Computed values

optPBE-vdW run on LiTiRuAs [F4̄3m] finished: mean atomic volume = 13.9 Å³/atom
GGA-PBEsol run on Hf₄PdHg [P4/mmm] finished: mean atomic volume = 19.9 Å³/atom
r²SCAN run on MgZnSn2P3Sb [P1] finished: mean atomic volume = 25.8 Å³/atom
GGA-PBEsol run on CdZnSeTe [Pmm2] finished: mean atomic volume = 28.0 Å³/atom
GGA-PBEsol run on Y₄AgCd [P4/mmm] finished: mean atomic volume = 26.7 Å³/atom
PET-OMAD-S (machine-learned potential) run on Ge3As4 [P-43m] finished: mean atomic volume = 22.7 Å³/atom
OFR2 run on AlInO₂ [I4mm] finished: mean atomic volume = 15.0 Å³/atom
r²SCAN run on GaAl₃N₄ [R3̄m], -1% biaxial strain in the (0001) plane finished: mean atomic volume = 8.4 Å³/atom
HISS run on CdRh₂Al [Fm3̄m] finished: mean atomic volume = 14.6 Å³/atom
r2SCAN+rVV10 run on TaWSe₂Te₂ [P3m1] finished: mean atomic volume = 24.0 Å³/atom
rev-vdW-DF2 run on LaYLuF₃Br₆ [Cm] finished: mean atomic volume = 29.3 Å³/atom
PET-OMat-S (machine-learned potential) run on Na₂YLiI₅Br [P1] finished: mean atomic volume = 38.6 Å³/atom